Calculated properties

| formula | symmetry | case | method | result |
|---|---|---|---|---|
| Fe7InN2 | P4/mmm | - | MACE-MPA-0 (machine-learned potential) | Hill-averaged shear modulus G<sub>H</sub> 77.38 GPa; Young's modulus (Voigt–Reuss–Hill average) 201.2 GPa; elastic tensor component C<sub>11</sub> 269.4 GPa; elastic tensor component C<sub>12</sub> 103.5 GPa; elastic tensor component C<sub>13</sub> 125.8 GPa; elastic tensor component C<sub>33</sub> 258.8 GPa |
| Mg4PtRh | Cmmm | - | PET-OMat-S (machine-learned potential) | Hill-averaged shear modulus G<sub>H</sub> 38.42 GPa; Young's modulus (Voigt–Reuss–Hill average) 96.14 GPa; Poisson's ratio (Voigt–Reuss–Hill average) 0.251; polycrystalline P-wave velocity 4.307 km s⁻¹; transverse acoustic velocity v<sub>T</sub> in polycrystalline form 2.483 km s⁻¹; Debye temperature from elastic constants 315.8 K |
| Cd<sub>4</sub>HgSTe<sub>4</sub> | Cm | - | Stillinger-Weber (force field) | Hill-averaged shear modulus G<sub>H</sub> 20.97 GPa; Young's modulus (Voigt–Reuss–Hill average) 54.58 GPa; Poisson's ratio (Voigt–Reuss–Hill average) 0.302; polycrystalline P-wave velocity 3.450 km s⁻¹; transverse acoustic velocity v<sub>T</sub> in polycrystalline form 1.839 km s⁻¹; Debye temperature from elastic constants 192.8 K |
| Cd3Al2S5Se | R3 | - | SevenNet-l3i5 (machine-learned potential) | Hill-averaged shear modulus G<sub>H</sub> 16.05 GPa; Young's modulus (Voigt–Reuss–Hill average) 42.23 GPa; elastic tensor component C<sub>11</sub> 58.22 GPa; elastic tensor component C<sub>12</sub> 26.33 GPa; elastic tensor component C<sub>13</sub> 26.92 GPa; elastic tensor component C<sub>33</sub> 68.69 GPa |
| AgNa<sub>4</sub>Cl<sub>5</sub> | Immm | - | DFT (PBEsol) | Hill-averaged shear modulus G<sub>H</sub> 13.72 GPa; Young's modulus (Voigt–Reuss–Hill average) 35.72 GPa; Poisson's ratio (Voigt–Reuss–Hill average) 0.302; polycrystalline P-wave velocity 4.080 km s⁻¹; transverse acoustic velocity v<sub>T</sub> in polycrystalline form 2.173 km s⁻¹ |
| K<sub>2</sub>TeO<sub>2</sub>F<sub>4</sub> | I4/m | using the Rb<sub>2</sub>TeO<sub>2</sub>F<sub>4</sub> cell parameters | DFT (r2SCAN) | Hill-averaged shear modulus G<sub>H</sub> 6.93 GPa; Young's modulus (Voigt–Reuss–Hill average) 16.35 GPa; elastic tensor component C<sub>11</sub> 13.23 GPa; elastic tensor component C<sub>12</sub> 2.47 GPa; elastic tensor component C<sub>13</sub> 5.96 GPa |
| Co<sub>8</sub>Ni | I4/mmm | - | EAM (force field) | Hill-averaged shear modulus G<sub>H</sub> 63.37 GPa; Young's modulus (Voigt–Reuss–Hill average) 169.9 GPa; elastic tensor component C<sub>11</sub> 291.1 GPa; elastic tensor component C<sub>12</sub> 84.91 GPa; elastic tensor component C<sub>13</sub> 156.5 GPa; elastic tensor component C<sub>33</sub> 217.3 GPa |
| Rb<sub>3</sub>NbO<sub>4</sub> | I-42m | - | SevenNet-l3i5 (machine-learned potential) | Hill-averaged shear modulus G<sub>H</sub> 8.18 GPa; Young's modulus (Voigt–Reuss–Hill average) 22.53 GPa; elastic tensor component C<sub>11</sub> 43.93 GPa; elastic tensor component C<sub>12</sub> 26.59 GPa; elastic tensor component C<sub>13</sub> 25.65 GPa; elastic tensor component C<sub>33</sub> 33.97 GPa |
| Ti<sub>2</sub>Cu<sub>2</sub>GeSiSb<sub>2</sub> | P-4m2 | using the Zr<sub>2</sub>Cu<sub>2</sub>GeSiSb<sub>2</sub> cell parameters | PET-OMat-S (machine-learned potential) | Hill-averaged shear modulus G<sub>H</sub> 27.26 GPa; Young's modulus (Voigt–Reuss–Hill average) 71.61 GPa; elastic tensor component C<sub>11</sub> 105.2 GPa; elastic tensor component C<sub>12</sub> 60.07 GPa; elastic tensor component C<sub>13</sub> 47.86 GPa; elastic tensor component C<sub>33</sub> 71.48 GPa |
| VMoFe | P4/nmm | - | MACE-MPA-0 (machine-learned potential) | Hill-averaged shear modulus G<sub>H</sub> 100.2 GPa; Young's modulus (Voigt–Reuss–Hill average) 266.6 GPa; elastic tensor component C<sub>11</sub> 376.2 GPa; elastic tensor component C<sub>12</sub> 186.2 GPa; elastic tensor component C<sub>13</sub> 203.6 GPa; elastic tensor component C<sub>33</sub> 433.9 GPa |
| MnFeCo6 | Cmmm | - | PET-OMat-S (machine-learned potential) | Hill-averaged shear modulus G<sub>H</sub> 127.5 GPa; Young's modulus (Voigt–Reuss–Hill average) 228.2 GPa; Poisson's ratio (Voigt–Reuss–Hill average) -0.105; polycrystalline P-wave velocity 4.993 km s⁻¹; transverse acoustic velocity v<sub>T</sub> in polycrystalline form 3.694 km s⁻¹; Debye temperature from elastic constants 543.8 K |
| In4NPAs2 | P3m1 | - | PET-MAD-S 1.6 (machine-learned potential) | Hill-averaged shear modulus G<sub>H</sub> 28.48 GPa; Young's modulus (Voigt–Reuss–Hill average) 75.07 GPa; elastic tensor component C<sub>11</sub> 105.2 GPa; elastic tensor component C<sub>12</sub> 51.16 GPa; elastic tensor component C<sub>13</sub> 42.89 GPa; elastic tensor component C<sub>33</sub> 136.6 GPa |